Computed values

r²SCAN gives YPtGe [#62] a bare Drude plasma energy of 4.11 eV, a smallest principal Drude plasma energy ħω_p of 3.62 eV, a lowest plasmon frequency of 15.94 eV, a solar absorptance of an opaque sample of 50 %, a T$_{vis}$ of a 10 nm film of 35 % and a hyperbolic bandwidth of 0.00 eV.